When TaCo [Pnma] is calculated with HISS, the mean density of states in a window of roughly ±0.2 eV centred on EF is 0.147 states/eV per atom.

When RuNiCo4 [C2/m] (on the lattice of RuIrCo4) is calculated with r2SCAN, the mean density of states in a window of roughly ±0.2 eV centred on EF is 0.891 states/eV per atom, the spin polarization around the Fermi energy is -58.35 % and the maximum site-projected spin moment is 2.134 μB.

We ran LDA on LaYNi4Ga2 [P-6m2] and found that its mean density of states in a window of roughly ±0.2 eV centred on EF is 0.606 states/eV per atom.

We ran HSE06 on Mg4CuGa [I422] (at 6 GPa) and found that its mean density of states in a window of roughly ±0.2 eV centred on EF is 0.313 states/eV per atom.

We ran SCAN on WIr2Co [Amm2] and found that its mean density of states in a window of roughly ±0.2 eV centred on EF is 0.437 states/eV per atom, its spin polarization around the Fermi energy is 22.65 % and its maximum site-projected spin moment is 1.529 μB.

We ran vdW-DF3-opt1 on tetragonal Sc₄Au₃Cu [No. 123] and found that its mean density of states in a window of roughly ±0.2 eV centred on EF is 0.771 states/eV per atom.

When rhombohedral CoPd₅ [No. 155] (ε_biax = -1% in the (0001) plane) is calculated with PBEsol, the mean density of states in a window of roughly ±0.2 eV centred on EF is 1.284 states/eV per atom, the spin polarization around the Fermi energy is -65.41 %, the maximum site-projected spin moment is 2.247 μB, the E(ε) − E(0) is 3.046 meV/atom and the average in-plane normal stress (+ tensile, − compressive) is -3.767 GPa.

We ran WC on hexagonal HfCuIn [No. 189] (ε_biax = +1% in the (0001) plane) and found that its mean density of states in a window of roughly ±0.2 eV centred on EF is 0.375 states/eV per atom.

When AgCuBi [I4/mmm] is calculated with HSEsol, the mean density of states in a window of roughly ±0.2 eV centred on EF is 0.364 states/eV per atom.

When tetragonal SrLaRu₂Ge₂ [No. 99] (applied [100]–[001] shear of +6.75%) is calculated with v2-sregTM, the mean density of states in a window of roughly ±0.2 eV centred on EF is 0.739 states/eV per atom.

We ran r2SCAN on trigonal AgCu₄S₄ [No. 164] and found that its mean density of states in a window of roughly ±0.2 eV centred on EF is 0.239 states/eV per atom.

We ran PBEsol on rhombohedral Pt [No. 166] (ε_biax = +1% in the (0001) plane) and found that its mean density of states in a window of roughly ±0.2 eV centred on EF is 1.911 states/eV per atom, its ⟨vF⟩ is 3.296 10⁵ m/s, its E(ε) − E(0) is 3.909 meV/atom and its average in-plane normal stress (+ tensile, − compressive) is 3.409 GPa.